Simulation summary

We ran r2SCAN meta-GGA on Zn7S3Se4 (space group Imm2) (+1% biaxial strain in the (001) plane) and found that its longest distance from Se to its first shell of neighbours is 2.460 Å and its strain normal to the (001) plane is -1.200 %.
We ran HSE06 hybrid DFT on Cd3Zn4SSe6 (space group Cm, #8) (-0.75% uniaxial strain along [010]) and found that its longest distance from Se to its first shell of neighbours is 2.651 Å and its mean transverse strain is 0.230 %.
When Hf2Sn3Se10 (space group C2/m, #12) (-0.75% biaxial strain in the (001) plane) is calculated with r2SCAN+D3(BJ), the longest distance from Se to its first shell of neighbours is 2.755 Å and the strain normal to the (001) plane is 0.457 %.
We ran r2SCAN+D3(BJ) on TaPt3Se8 (space group C2/m) (at 6 GPa) and found that its longest distance from Se to its first shell of neighbours is 2.579 Å and its change in volume is -11.29 %.